When a Ta substitutional on W in NbWSe$_2$Te$_2$ [P$\bar{6}$m2] (substitution level 1/4) is calculated with PBE+D3(BJ), the substitution energy is -0.60 eV.
We ran GGA-PBEsol on a Cd substitutional on In in Ti$_2$InC MAX phase (substitution level 1/8) and found that its substitution energy is 0.57 eV.
We ran LDA on an O substitutional on N in willemite-II Si$_3$N$_4$ (substitution level 1/16) (remark: doubtful: it includes the strain energy of another functional's geometry) and found that its substitution energy is 1.01 eV.
When a Ti substitutional on In (site 2 of 2) in ordered In$_{0.75}$Ga$_{0.25}$P [Amm2] (substitution level 1/12) is calculated with GGA-PBEsol, the substitution energy is -0.08 eV.
When a Ga substitutional on Si (next to 1 Mo, 5 Si and 4 W) in W$_2$MoSi$_6$ [Fmmm] (substitution level 1/18) is calculated with GGA-PBE (remark: doubtful: it includes the strain energy of another functional's geometry), the substitution energy is 0.55 eV.
We ran revPBE+D3(BJ) on a B substitutional on Zn in ilmenite-type ZnGeO$_3$ (substitution level 1/8) (remark: doubtful: it includes the strain energy of another functional's geometry) and found that its substitution energy is 0.99 eV.
When a Cd substitutional on Ga (site 2 of 4) in Ga$_2$AlSb$_3$ [P1] (substitution level 1/8) is calculated with GGA-PBE, the substitution energy is 0.62 eV.
When a Pt substitutional on Ni in NiCo$_2$S$_4$ [I4$_1$/amd] (substitution level 1/4) is calculated with SevenNet-l3i5 (machine-learned potential), the substitution energy is 0.19 eV.
When a Si substitutional on Ga (site 1 of 3) in ordered In$_{0.25}$Ga$_{0.75}$N [P3m1] (substitution level 1/12) is calculated with vdW-DF-cx (remark: doubtful: it includes the strain energy of another functional's geometry), the substitution energy is -0.36 eV.
When a Na substitutional on La in CsCl-type LaHg [Pm$\bar{3}$m] (substitution level 1/16) is calculated with PET-OMAD-S (machine-learned potential), the substitution energy is 0.55 eV.
When a S substitutional on Ge (site 5 of 5) in ordered Si$_{0.5}$Ge$_{0.5}$ [Cm] (substitution level 1/15) is calculated with AM05 (remark: doubtful: it includes the strain energy of another functional's geometry), the substitution energy is 1.44 eV.
We ran GGA-PBEsol on a vanadium substitutional on Ta (site 1 of 3) in Zr$_2$Ta$_5$C$_7$ [P$\bar{1}$] (substitution level 1/10) and found that its substitution energy is 0.92 eV.
We ran GGA-PBEsol on Al substituting for Si (next to 3 C) in GeSi3C3Sn [P3m1] (1 in 12) (remark: doubtful) and found that its substitution energy is -1.27 eV.
We ran GGA-PBE on a Pb substitutional on As in NaSn$_2$As$_2$ [R$\bar{3}$m] (substitution level 1/14) and found that its substitution energy is 0.94 eV.
When a P substitutional on O (site 1 of 2) in ordered Hf$_{0.5}$Zr$_{0.5}$SiO$_4$ [I$\bar{4}$] (substitution level 1/16) is calculated with r²SCAN (remark: doubtful: it includes the strain energy of another functional's geometry), the substitution energy is 8.64 eV.
When a Ga substitutional on Ge (site 4 of 6) in Ge$_6$STe$_5$ [P1] (substitution level 1/12) is calculated with GGA-PBEsol, the substitution energy is -0.15 eV.
We ran r2SCAN+D3(BJ) on a P substitutional on S (site 2 of 3) in TiS$_3$ [P2$_1$/m] (substitution level 1/24) and found that its substitution energy is 2.40 eV.
When a Sn substitutional on Ti in ordered Hf$_{1.5}$Ti$_{0.5}$N [Cc] (substitution level 1/6) is calculated with GGA-PBE, the substitution energy is 2.97 eV.
We ran PBE+D3(BJ) on Bi substituting for Te in Sn2S2SeTe [P3m1] (under -2% of biaxial strain in the (0001) plane (on the ordered crystal's own axes), 1 in 4) and found that its substitution energy is -0.13 eV.
When a P substitutional on Si (next to 4 Si) in ordered Sn$_{0.25}$Ge$_{0.125}$Si$_{0.625}$ [R3m] (substitution level 1/20) is calculated with GGA-PBEsol, the substitution energy is 0.31 eV.
When O substituting for N in TiMoN2 [P-6m2] (1 in 18) is calculated with r²SCAN (remark: doubtful: it includes the strain energy of another functional's geometry), the substitution energy is -1.15 eV.
When a Sb substitutional on Te in ordered WSe$_{1.5}$Te$_{0.5}$ [P3m1] (substitution level 1/4) is calculated with PBE+D3(BJ), the substitution energy is 1.12 eV.
When a N substitutional on O (4-fold site) in pyrochlore Pb$_2$Ta$_2$O$_7$ (substitution level 1/28) is calculated with GGA-PBE, the substitution energy is 4.54 eV.
We ran revTPSS on an Al substitutional on Si (site 1 of 4) in ZrTi$_2$PtSi$_4$ [Pm] (substitution level 1/16) (remark: doubtful: it includes the strain energy of another functional's geometry) and found that its substitution energy is 0.27 eV.